DFT results

According to r2SCAN meta-GGA, the polar Pca2₁ phase of Hf0.75Zr0.25O2 with 12.5 cat.% Y and compensating vacancies on 3.12% of O sites (stress-free, one quasi-random Hf21Zr7Y4O62 cell, single domain, axis 1 the long one and 3 along the polarization as counted from fluorite) (remark: not checked against measurements) has a piezoelectric strain coefficient d33 of -0.7 pm/V, a piezoelectric strain coefficient d31 of 0.4 pm/V, a piezoelectric strain coefficient d32 of -2.7 pm/V, a piezoelectric strain coefficient d15 of 2.1 pm/V, a piezoelectric strain coefficient d24 of 8.6 pm/V and an effective piezoelectric coefficient d33,f of a clamped film along c of -1.46 pm/V.
At the r2SCAN meta-GGA level, cation-codoped polar orthorhombic Hf0.5Zr0.5O2 containing Sc (9.38% of cation sites) and P (9.38% of cation sites) (stress-free, one quasi-random Hf13Zr13Sc3P3O64 cell, single domain, axis 1 the long one and 3 along the polarization as counted from fluorite) (remark: not checked against measurements) shows a piezoelectric strain coefficient d33 of 2.5 pm/V, a piezoelectric strain coefficient d31 of -2.8 pm/V, a piezoelectric strain coefficient d32 of -3.9 pm/V, a piezoelectric strain coefficient d15 of 0.7 pm/V, a piezoelectric strain coefficient d24 of 12.2 pm/V and an effective piezoelectric coefficient d33,f of a clamped film along c of -0.10 pm/V.